coincidence interface of RhAl(110) with O-terminated α-quartz SiO2(0001), 10:6 coincidence cell, rotation angle 0°, SiO₂ strained by 0.9% and -1.1% by RPBE (remark: not checked against measurements; an idealized interface; a lower structure may exist; the partner has distorted; the bare oxygen-rich face may have a lower form) => W_sep, cleavage plane in RhAl behind its interfacial layer 3.27 J/m²